DFT (r2SCAN) predicts that an O atom (bonded to 3 Ga; 3.02 Å from the defect) at interstitial H (charge -1; as H on metal; nearest metals Ga at 1.6 Å, Ga at 2.0 Å, Ga at 2.7 Å, Ga at 2.8 Å and Ga at 3.2 Å) in amorphous Ga2O3 (remark: not checked against measurements; a learned potential made the glass; usually not the lowest form at this charge; without the cell's charged background, about 0.2 eV higher per unit of positive charge; with the core hole its sign may differ) has an O 1s binding energy shift without final-state effects, relative to the O average in the defect-free film of 0.31 eV and an initial-state ΔBE(O 1s) vs. the same atom without the defect of 0.05 eV.